Calculated properties

- La2SnBr2 in P-3m1: MVS electron band mass 0.34 m_e